HSE06 ΔSCF on r²SCAN+rVV10 geometries predicts that a C atom (bonded to 3 H and Al; one of 2 alike) of intact adsorbed AlMe2Cl on (0001) face of low quartz (α-SiO2), terminated by geminal silanols at 9.7 per nm² (coverage 0.70 per nm²) (remark: its lab check passed, but had no case like this) has a BE(C 1s) relative to E_vac of the surface prior to adsorption (single-line experimental calibration) of 288.56 eV.